| compound | symmetry | case | functional | remark | net magnetization [μ_B/atom] |
|---|---|---|---|---|---|
| Co7Sn | Fm-3m, No. 225 | uniaxially strained by +2.4% along [110] | LAK | - | 1.58 |
| Mn2CoPt2Ni | P4mm, No. 99 | - | hybrid DFT (HSE06) | not the ground state; doubtful: the cell isn't fully relaxed | 2.16 |
| Co7Ni2Cu | P3m1, No. 156 | uniaxially strained by -3.6% along [0001] | DFT (r2SCAN) | - | 1.38 |
| Co4Rh | I4/m, No. 87 | - | DFT (r2SCAN) | - | 1.70 |